[HSE06 hybrid DFT] SrSn₃O₄ (space group P6̄2c, No. 190), using the BaSn₃O₄ cell parameters: average nearest-neighbor distance ⟨dNN⟩ = 2.173 Å, average distance from the Sr site to its 8 nearest neighbors = 2.872 Å
[DFT (PBEsol)] Al₅P₄Sb (space group I4̄, No. 82), -1.5% (001) biaxial strain (remark: without LO-TO splitting): highest Γ-point phonon frequency = 434 cm-1